Simulation summary

With SCAN, we obtain for Au3Ag (space group P6_3/mmc) (remark: doubtful) a N(E) within ~0.4 eV of E_F of 0.226 states/eV per atom.
With DFT-PBEsol, we obtain for Ni3Fe2Pt (space group P1) a N(E) within ~0.4 eV of E_F of 1.017 states/eV per atom, a DOS spin polarization near E_F of -47.68 % and a maximum local spin moment of 2.703 μB.
With DFT-HSE06, we obtain for an iron substitutional on chromium in KCr4O8 (space group I4/m) (12.5% Fe doping) a N(E) within ~0.4 eV of E_F of 0.004 states/eV per atom.
With r²SCAN+rVV10, we obtain for neutral nickel on the copper site in Ni3CuAl4 (space group Pmmm) (32 atoms per supercell) a N(E) within ~0.4 eV of E_F of 0.348 states/eV per atom.